DFT results

rev-vdW-DF2 run on ordered CdS0.5Se0.25Te0.25 in Pmm2, under an applied pressure of 1.5 GPa finished: cell parameter a = 3.837 Å, b-axis lattice constant = 3.935 Å, lattice parameter c = 12.54 Å, crystal density = 6.319 g/cm3, avg. NN distance r_NN = 2.696 Å, shortest Se nearest-neighbour distance = 2.771 Å
RPBE run on ordered CoGe1.75Si0.25 in C2 (remark: doubtful: it includes the strain energy of another functional's geometry) finished: ΔE_f = -0.13 eV/atom
GFN1-xTB (tight binding) run on SiGe in P3m1 finished: isotropic shear modulus μ (Hill approximation) = 39.93 GPa, modulus of elasticity (Hill average) = 102.2 GPa, c11 = 136.8 GPa, c12 = 51.55 GPa, c13 = 43.95 GPa
DFT (r2SCAN) run on AlMoPt2 in Pmm2 finished: ΔE_f = -0.54 eV/atom
MACE-MPA-0 (machine-learned potential) run on HfZr2NbO8 in P-4m2, biaxial ε_∥ = -2%, (110) plane finished: strain-induced change in total energy = 12.58 meV per atom, average in-plane stress (tensile positive) = -9.146 GPa
DFT (LDA) run on Cs2Se in P63/mmc, at 0.5 GPa (remark: doubtful) finished: harmonic average of the effective mass of holes over crystal directions = 0.719 m0
DFT (PBEsol) run on Ti2GaAl in Pmmm, +2% biaxial strain in the (001) plane, other dimensions held finished: electronic DOS in a window of about ±0.2 eV centered on the Fermi energy = 0.872 states/eV per atom
MACE-MPA-0 (machine-learned potential) run on Hg2MgSTe2 in Imm2, +1% [100] uniaxial strain finished: lowest zone-center optical phonon frequency (negative if imaginary) = 18.02 cm⁻¹